DFT results

a shorted capacitor of tetragonal (P4mm) PbZr0.5Ti0.5O3 (001) between TiC(001) electrodes, 17 cation planes thick, ending in (Zr,Ti)O2, ordered alloy, rock-salt TiC strained to fit the film, abrupt single-domain model, planes counted from the interface that the polarization points away from by r2SCAN+rVV10 (remark: not checked against measurements; the electrode is strained by up to 7.7%) → mean cation Bader charge in cation plane 1 2.40 e, mean cation Bader charge in cation plane 2 1.41 e, mean cation Bader charge in cation plane 3 2.46 e, mean cation Bader charge in cation plane 4 1.40 e, mean cation Bader charge in cation plane 5 2.46 e, mean cation Bader charge in cation plane 6 1.40 e